## ordered W₀.₅Mo₀.₅Te₂ [Pmmn, no. 59], free-standing 2D crystal, thickness 1 layer
rVV10 results
calculated smallest direct gap: 1.023 eV

## GeSi₅ (112̄0) [P3m1, no. 156], film thickness: 7.8 Å, termination: H
GGA-PBEsol results
calculated smallest direct gap: 1.107 eV

## SnGeS2 [Cm], (010) surface, 3.9 Å film
WC results
calculated smallest direct gap: 1.467 eV

## TiO₂-II (100), 6.8 Å thick film
r2SCAN meta-GGA results
calculated smallest direct gap: 2.985 eV
expt.: bulk TiO2 (anatase, I41/amd): smallest direct gap = 3.5 eV

## K₂PtH₄ (potassium platinum hydride) [I4/mmm, no. 139], (100) surface plane, 14.2 Å thick film
BLYP results
calculated smallest direct gap: 2.656 eV

## ZrNBr [Pmmn], sheet, 3 layers
DFT-LDA results
calculated smallest direct gap: 1.745 eV

## ordered Ge₀.₂₅Si₀.₇₅ [P3m1, no. 156]
GGA-PBE results
calculated smallest direct gap: 0.620 eV

## CdMg3O4 [Cm]
HSE06@PBE results
calculated smallest direct gap: 3.248 eV

## ferroelectric LiTaO₃ (112̄0), 7.7 Å thick film
GGA-PBE results
calculated smallest direct gap: 3.198 eV
expt.: bulk LiTaO3 (R3c): smallest direct gap = 4.9 eV (298 K)

## Ga3AsSb2 [Imm2], (100) surface, 8.6 Å film
HSE03 results
calculated smallest direct gap: 1.409 eV

## Ga₂AlNP₂ [Imm2, no. 44]
WC results
calculated smallest direct gap: 0.341 eV

## Ge2Bi2Se5 [P-3m1], sheet, 1 layer
PBE0@PBE results
calculated smallest direct gap: 1.645 eV